- 4H-SiC (#186), point defect Cu_Si, 4H polytype, charge -1, spin 1, on the hexagonal site of Si, about C3v symmetry, nucleus: C with 4 Si at 1.88 to 1.89 Å, 4.8 Å from the atom with the most spin, mean of 3 alike: PBEsol on HSE06 geometries (remark: not fully relaxed) carbon-13 contact hyperfine coupling 2.32 MHz, anisotropic ¹³C HFC A_aniso (A∥ = A_iso + 2A_aniso) 1.03 MHz, Voronoi spin population of the atom 0.018 electrons